Computed values

| Formula | Symmetry | System | Theory | Near-Fermi-level density of states (DOS, window half-width ≈ 0.2 eV) [states/eV per atom] |
|---|---|---|---|---|
| Pd3AuSn | C2/c | (001) surface, 4.6 Å film | PBEsol | 0.420 |